Calculated properties

When NiScB₂ in Pnma, no. 62 is calculated with r2SCAN, the compression modulus is 183 GPa.